{"formula": "InAlPAs", "sg": "Cm", "xc": "r²SCAN", "calculated energy band gap [eV]": 1.57}
{"formula": "Rb3RhO4", "sg": "I4/mmm", "case": "-3% uniaxial strain along [100]", "xc": "PBEsol+SOC", "calculated energy band gap [eV]": 0.00}